Computed values

| Formula | Symmetry | Theory | V_zz at the Pb nucleus [×10²¹ V/m²] | Pb quadrupolar asymmetry parameter η_Q | V_zz at the La nucleus [×10²¹ V/m²] | La quadrupolar asymmetry parameter η_Q | Magnitude of the La quadrupole coupling constant [MHz] | Maximum lanthanum nuclear quadrupole resonance (NQR) frequency [MHz] |
|---|---|---|---|---|---|---|---|---|
| PbLaPaO2 | I4mm | DFT-r2SCAN | -38.3 | 0.00 | -4.15 | 0.00 | 20.7 | 4.43 |